Calculated properties

zinc-blende ZnS (F-43m), +3.6% shear strain between [001] and [110] | GW (G₀W₀@PBE) | calculated band gap: 3.3 eV [experiment: unstrained ZnS (zinc blende, F-43m): band gap = 3.68 eV (direct, bulk)]
Na2CO3 (disodium carbonate) (No. 194), +4.5% biaxial strain in the (0001) plane | HSE06@PBE | calculated band gap: 4.9 eV
Hf3W3C5 (Cm), +0.5% biaxial strain in the (001) plane | DFT (r2SCAN) | calculated band gap: 0.0 eV
Hf2YLaO7 (No. 74), -0.5% biaxial strain in the (100) plane | DFT-PBEsol | calculated band gap: 3.7 eV
Sn2Ni2CuAg3 (No. 6), -1% uniaxial strain along [001] | DFT-PBEsol | calculated band gap: 0.0 eV
Au4ClI3 (No. 8), at 0.5 GPa | mBJ | calculated band gap: 2.2 eV
SnWO5 (Pm) | GW (G₀W₀@PBE) | calculated band gap: 1.6 eV
CsSnF3 (Pm-3m) | GLLB-SC | calculated band gap: 3.6 eV